DFT results

self-trapped holes (a peroxide at charge +2) in amorphous InGaZnO4 of low density (4.75 g/cm³), Fermi level at the conduction band minimum, against the perfect film by HISS (remark: a learned potential made the glass; not checked against measurements, and a related check on crystals missed) → standard deviation over sites at the top of the valence band of the formation energy (charge +2) 0.28 eV
self-trapped hole center in the peroxide configuration (q = +2) in amorphous In-Ga-Zn oxide (5:1:3 cation ratio), Fermi level at the conduction band minimum, against the perfect film by r²SCAN (remark: a learned potential made the glass; not checked against measurements, and a related check on crystals missed) → standard deviation over sites at the top of the valence band of the formation energy (charge +2) 0.25 eV